At the DFT-PBE level, a neutral Si-on-Ge antisite in Y2GeSiO7 [Cm] (55-atom cell, from the pure elements) (remark: doubtful: it includes the strain energy of another functional's geometry) shows a formation energy E_f of -3.64 eV.

According to PET-MAD-S 1.6 (machine-learned potential), a neutral C vacancy (site 2 of 3) in ordered Hf₀.₈Zr₀.₂C [R3̄m] (30-site supercell, all Δμ = 0 relative to the elemental phases) has a formation energy E_f of 1.16 eV.